compound & space group & system & functional & remark & result & measured \\
\hline
iron mononitride (110) surface & F$\bar{4}$3m & - & r2SCAN & - & surface energy 1.71 J/m² & - \\
monoclinic dysprosium(III) oxide & - & interstitial Se atom & r2SCAN & 4f moments left out & volume that one added Se atom takes up 23.1 Å³; change of the cell's net moment with one Se atom added 0.00 μB & - \\
calcium palladium silicide (CaPd$_{2}$Si$_{2}$) & I4/mmm & - & r2SCAN & - & adsorption energy of H by r2SCAN -0.34 eV; adsorption energy of CO by r2SCAN -0.774 eV; adsorption energy of H less that of CO by r2SCAN 0.43 eV & - \\
rhodium tin tungsten oxide (RhSn$_{7}$W$_{8}$O$_{32}$) & C2 & - & r2SCAN & - & density 7.37 g/cm³; energy above competing phases 100 meV/atom; cohesive energy 5.76 eV/atom & - \\
manganese iron cobalt phosphide (MnFeCo$_{2}$P$_{2}$) & Pmc2$_{1}$ & - & r2SCAN & - & formation energy -0.48 eV per atom & - \\
molybdenum germanide (MoGe) & P2$_{1}$3 & (100) surface, sites: 1 & RPA, on RPBE's structures & - & adsorption energy of H in the RPA -0.26 eV & - \\
scandium aluminum germanide (ScAlGe) & Cmcm & - & r2SCAN & - & shear modulus 63 GPa; Young's modulus 155 GPa & - \\
beta-calcium orthosilicate & - & - & r2SCAN+rVV10 & - & computed band gap 5.66 eV & - \\
intermetallic Sc$_{3}$Pt$_{2}$ (0001) surface & P$\bar{3}$m1 & - & RPBE & on (0001), next to Sc & energy of O2's fragments side by side in RPBE -8.29 eV & - \\
InSeS & P2$_{1}$/c & - & r2SCAN+rVV10 & - & bulk modulus 36 GPa & - \\
tetragonal AISe & - & - & r2SCAN+rVV10 & - & formation energy -0.50 eV per atom & formation enthalpy = -0.6265 eV/atom \\
indium digermanate & Fd$\bar{3}$m & - & the Wannier-Mott model (on r2SCAN's masses and permittivity) & by the Wannier-Mott model & computed binding energy of the exciton that the optical gap counts 0.14 eV & - \\
nickel hafnium telluride (NiHfTe$_{2}$) & Cmce & - & r2SCAN+rVV10 & another defect is cheaper & energy of the cheapest swap of two unlike atoms 2.40 eV & - \\
YZnPO & R$\bar{3}$m & - & derived from HSE06, and from the study of doping limits (r2SCAN, against HSE06's band edges) & - & span between the two doping limits 2.08 eV & - \\
Hg$_{2}$CdO$_{2}$(SeO$_{4}$) & P$\bar{1}$ & - & the study of doping limits (r2SCAN+rVV10, against HSE06's band edges) & - & n-type doping limit below the conduction-band bottom -0.29 eV; p-type doping limit above the valence-band top 0.98 eV; lower doping limit -0.29 eV & - \\
Cs6SBr4 & R-3c & - & r2SCAN+rVV10 & - & formation energy -1.78 eV per atom & - \\